DFT results

When RuPdAs4 [Fdd2] is calculated with GGA-PBEsol, the magnetic moment is 0.00 μB per atom. We ran r²SCAN on SrGeO3 [Pm-3m] and found that its density is 6.29 g/cm³, its energy above competing phases is 84 meV/atom and its cohesive energy is 5.28 eV/atom. As measured, SrGeO3 (triclinic, P-1) has a density of 4.47 g/cm³ (direct density measurement). We ran r2SCAN+rVV10 on RbHgCl2 [Cmmm] and found that its highest vibration at Γ, without the longitudinal shift is 303 cm⁻¹, its strongest Raman line between 120 and 400 cm⁻¹ is 174 cm⁻¹, its scattering efficiency of the strongest Raman line between 120 and 400 cm⁻¹ is 281.6 10⁻⁹ per cm and steradian, its scattering efficiency of all the Raman lines between 120 and 400 cm⁻¹, longitudinal ones aside is 428.6 10⁻⁹ per cm and steradian and its share of the strongest Raman line between 120 and 400 cm⁻¹ in the spectrum's area is 43 %. When BaAg2Bi2 [I4/mmm] is calculated with r²SCAN, the spin polarisation of the current, negative for the minority spin is 0.0 %, the lowest plasma frequency of any direction is 1.63 eV, the highest plasma frequency of any direction is 4.03 eV, the resistivity times mean free path is 33.2 10⁻¹⁶ Ω m², the resistivity times mean free path, along the best axis is 24.6 10⁻¹⁶ Ω m² and the resistivity times mean free path, along the worst axis is 108.5 10⁻¹⁶ Ω m². When Li2MgHg [F-43m] is calculated with r²SCAN, the formation energy is -0.29 eV per atom. We ran r²SCAN on Al2VO4(PO4) [P-4] and found that its magnetic moment is 0.00 μB per atom. We ran r2SCAN+rVV10 on MgGe3Te4 [R3m] and found that its density-of-states mass of the electrons is 0.32 mₑ, its electron mass in the lightest direction is 0.12 mₑ, its electron mass in the heaviest direction is 0.25 mₑ, its electrons' distance to the next band at their edge is 0.00 eV, its density-of-states mass of the holes is 0.21 mₑ and its hole mass in the lightest direction is 0.09 mₑ. When Th3HgC [Pm-3m] (wavelength: 450, thickness: 10) is calculated with PBEsol, for the best-conducting or the mean polarisation, the energy of the lowest plasmon for the best-conducting or the mean polarisation is 11.27 eV. When RuCu2AlSi [I4mm] is calculated with r²SCAN, the volume is 12.3 Å³ per atom. We ran DFT-LDA on MgSiS4 [C2/m] and found that its depth of absorption at 30.4 nm by TDDFT is 353.7 nm, its depth of absorption at 58.4 nm by TDDFT is 20.7 nm, its reflectance at 30.4 nm by TDDFT is 0.21 %, its reflectance at 58.4 nm by TDDFT is 10.0 % and its depth of absorption at 30.4 nm over that at 58.4 nm is 17.1. We ran r2SCAN+D4 on Ag2TeBr6 [R-3] and found that its calculated least direct gap is 2.23 eV. When Cs2PbClF3 [I4mm] is calculated with GGA-PBEsol, the largest longitudinal piezoelectric stress coefficient is 0.34 C/m².